IrCo2 in Immm, orthorhombic, (100) face, 3.9 Å film; GGA-PBEsol (remark: doubtful); DOS near E_F (about ±0.2 eV): 2.443 states/eV per atom
Cr3B4 in Immm, (100) surface, 5.8 Å film; r²SCAN (remark: doubtful); DOS near E_F (about ±0.2 eV): 0.666 states/eV per atom
RuNi in R-3m; DFT-LDA; DOS near E_F (about ±0.2 eV): 1.398 states/eV per atom; Fermi velocity averaged over the Fermi surface: 3.546 10⁵ m/s
Nb4CoSi in P4/mcc, (101) surface, 5.8 Å film; GGA-PBEsol; DOS near E_F (about ±0.2 eV): 1.123 states/eV per atom
WCrSi4 in C2/m, monoclinic, (110) face, 11.6 Å film; GGA-PBEsol (remark: doubtful); DOS near E_F (about ±0.2 eV): 0.519 states/eV per atom
PdAu in R-3m, rhombohedral, (11-20) face, 7.2 Å film; GGA-PBE; DOS near E_F (about ±0.2 eV): 0.765 states/eV per atom
rhombohedral Bi in R-3m, rhombohedral, (0001) face, 15.5 Å film; r²SCAN; DOS near E_F (about ±0.2 eV): 0.096 states/eV per atom
PdZnAl4 in R-3m, rhombohedral; optB86b-vdW; DOS near E_F (about ±0.2 eV): 0.307 states/eV per atom
BaMgSi in P4/nmm, tetragonal, (100) face, 11.5 Å film; r2SCAN+rVV10; DOS near E_F (about ±0.2 eV): 0.192 states/eV per atom
φ-AgIn2; revPBE; DOS near E_F (about ±0.2 eV): 0.392 states/eV per atom
Ti2N in R-3m; GGA-PBE; DOS near E_F (about ±0.2 eV): 0.794 states/eV per atom; Fermi velocity averaged over the Fermi surface: 3.066 10⁵ m/s
ZrTa2C3 in Immm, orthorhombic, (001) face, 9.6 Å film; GGA-PBE; DOS near E_F (about ±0.2 eV): 0.382 states/eV per atom
TaNb3C4 in R-3m, rhombohedral, (11-20) face, 4.7 Å film; r²SCAN; DOS near E_F (about ±0.2 eV): 0.527 states/eV per atom
CrNbC2 in P-6m2, hexagonal, (11-20) face, 5.8 Å film; r²SCAN (remark: doubtful); DOS near E_F (about ±0.2 eV): 0.822 states/eV per atom
BaScGeSi, film with its surfaces parallel to the (010) planes, about 8 Å thick (on the ordered crystal's own axes), with Al for the outermost Ge; GGA-PBE; DOS near E_F (about ±0.2 eV): 0.879 states/eV per atom
Hf2Ag in I4/mmm, (001) surface, 17.7 Å film; GGA-PBE; DOS near E_F (about ±0.2 eV): 1.077 states/eV per atom
C49 TiSi2 in Cmcm, (001) surface, 5.4 Å film; GGA-PBE (remark: doubtful); DOS near E_F (about ±0.2 eV): 0.475 states/eV per atom
Ti3Pb in P63/mmc, (0001) surface, 9.5 Å film; r2SCAN+rVV10; DOS near E_F (about ±0.2 eV): 1.429 states/eV per atom
TaReSi4 in C2/m; GGA-PBE; DOS near E_F (about ±0.2 eV): 0.198 states/eV per atom
δ′-NbN in P63/mmc; GGA-PBEsol; DOS near E_F (about ±0.2 eV): 0.211 states/eV per atom; Fermi velocity averaged over the Fermi surface: 4.504 10⁵ m/s
LiMg2Pt in Fm-3m, cubic, (110) face, 11.3 Å film; WC; DOS near E_F (about ±0.2 eV): 0.398 states/eV per atom
V2NbTa2C5 in Immm, orthorhombic, (001) face, 7.7 Å film; GGA-PBEsol; DOS near E_F (about ±0.2 eV): 0.520 states/eV per atom
C11b WSi2, (110) face, 6.8 Å film; r2SCAN+SOC; DOS near E_F (about ±0.2 eV): 0.631 states/eV per atom
SnCdSeTe in R3m, rhombohedral; GGA-PBEsol (remark: doubtful); DOS near E_F (about ±0.2 eV): 0.155 states/eV per atom
MnP, (100) film, about 8 Å thick, with Te for the outermost P; GGA-PBE; DOS near E_F (about ±0.2 eV): 0.714 states/eV per atom; spin polarization around the Fermi energy: -36.60 %; largest atomic spin magnetic moment: 2.754 Bohr magnetons
Ta2S5 in C2/m, monoclinic; DFT-LDA (remark: doubtful); DOS near E_F (about ±0.2 eV): 0.204 states/eV per atom
ZrP2 in Pnma, orthorhombic, (010) face, 7.0 Å film; RPBE (remark: doubtful); DOS near E_F (about ±0.2 eV): 0.269 states/eV per atom
YAlSi in Cmcm, orthorhombic, (110) face, 11.2 Å film; GGA-PBE; DOS near E_F (about ±0.2 eV): 0.460 states/eV per atom
MoCo2B4, film with its surfaces parallel to the (001) planes, about 12 Å thick; r²SCAN; DOS near E_F (about ±0.2 eV): 0.344 states/eV per atom
Ag3Cd in P6_3/mmc, hexagonal, (0001) face, 9.5 Å film; GGA-PBE; DOS near E_F (about ±0.2 eV): 0.449 states/eV per atom
SnGe in R-3m, rhombohedral; r²SCAN; DOS near E_F (about ±0.2 eV): 0.158 states/eV per atom
TiNb4AlC2 in P-6m2, hexagonal; vdW-DF-cx; DOS near E_F (about ±0.2 eV): 0.788 states/eV per atom